First-principles data

compound & symmetry & system & observed & functional & remark & result \\
\hline
orthorhombic RbFe2Se3 & Cmcm, No. 63 & keeping the CsFe2Se3 lattice & - & GGA-PBE & - & spin polarisation in the vicinity of the Fermi level 28.60 %; maximum local spin moment 2.622 Bohr magnetons \\
cubic LaVO3 & Pm-3m, No. 221 & keeping the NdVO3 lattice & unstrained LaVO3 (phase not stated): ordered moment = 1.3 μB (for V, C-type antiferromagnetic phase, approximate) & TPSS & doubtful & spin polarisation in the vicinity of the Fermi level 71.38 %; maximum local spin moment 1.545 Bohr magnetons \\
hexagonal CrVAs2Cl2 & P-6m2, No. 187 & under uniaxial strain of +1% in the [11-20] direction & - & rev-vdW-DF2 & - & spin polarisation in the vicinity of the Fermi level 27.29 %; uniaxial stress (tension positive) 1.004 GPa \\
PbFe2SnO6 & P4/mmm & - & - & GGA-PBE & - & spin polarisation in the vicinity of the Fermi level 3.96 %; maximum local spin moment 2.667 Bohr magnetons \\
tetragonal Ba3Ru2O7 & I4/mmm, No. 139 & under uniaxial strain of -2% in the [001] direction & - & GGA-PBEsol & - & spin polarisation in the vicinity of the Fermi level -14.57 %; elastic strain energy 1.284 meV per atom; uniaxial stress (tension positive) -1.786 GPa \\
Co2Pd2Mn & R3m & +1.2% biaxial strain in the (0001) plane & - & GGA-PBEsol & - & spin polarisation in the vicinity of the Fermi level -35.61 %; average in-plane stress (σ_xx + σ_yy)/2 (tensile > 0) 3.817 GPa \\
orthorhombic YFeCu & Imma, No. 74 & - & - & GGA-PBE & - & spin polarisation in the vicinity of the Fermi level -51.75 %; maximum local spin moment 1.794 Bohr magnetons \\
tetragonal Fe3CoMnNi & P4mm, No. 99 & applied [001]–[110] shear of +2.4% & - & DFT-LDA & - & spin polarisation in the vicinity of the Fermi level 2.80 %; maximum local spin moment 1.505 Bohr magnetons; elastic strain energy 3.626 meV per atom; stress in shear 4.925 GPa \\